Simulation summary

A 2D sheet of Pb2CdI6 (space group #162) (2-layer stack) was studied in HSE06+D3, where its CBM depth below vacuum equals 3.5 eV.